First-principles data

When CoSi in P63/mmc is calculated with TPSS, the density of states within about 0.2 eV of the Fermi level is 0.812 states/eV per atom.